Computed values

With HISS, we obtain for an N dangling bond (backed by two Si) with Se in place of the N near the interface of SiO2 on Si3N4 (a-Si3N4 side of interface 1, d = 4.4 Å) (remark: one site in one model; the same calculation in HSE06 missed its lab check) a trap energy ET − EV for the +1/0 transition, with respect to the a-Si3N4 valence band of 1.24 eV.